Computed values

Q: What does SevenNet-l3i5 (machine-learned potential) give for Zn6SSe5 (R3, no. 146)?
A: The bulk modulus is 59 GPa.